Computed values

Q: What does DFT-r2SCAN give for Ge2HfO8Sn (C2/m, no. 12)?
A: The compression modulus is 236 GPa.

Task: estimate the DFT (LDA) result for FeGa3Mn2 (P4/mmm, no. 123).
Answer: net magnetization 0.4 μB per atom

Q: What does DFT-HSE06 give for GaIn2N6Sc3 (Pm, no. 6)?
A: The calculated electronic band gap is 2.4 eV.

Q: What does DFT-HSE06 give for S6Sr3Te (C2/m, no. 12)?
A: The calculated direct gap E_g,dir is 0.900 eV.

Q: What does DFT (LDA) give for ZrS2 (zirconium disulphide) (P63mc, no. 186) (-1% biaxial strain in the (0001) plane)?
A: The hole effective mass (harmonic mean over directions) is 0.352 m0.

Q: What does PET-MAD-S 1.6+D3(BJ) (machine-learned potential) give for InGaP2 (R3m) (R3m order with 38% unlike pairs)?
A: The cell volume per atom is 23 Å3/atom.

Task: estimate the BEEF-vdW result for Al6As3GaSb4 (R3m, no. 160) (remark: doubtful: it includes the strain energy of another functional's geometry).
Answer: formation energy per atom -0.3 eV per atom

Task: estimate the DFT-r2SCAN result for KMgIrCl6 (P312) (on the lattice of RbMgIrCl6) (remark: doubtful).
Answer: hole effective mass (harmonic mean over directions) 3.837 m0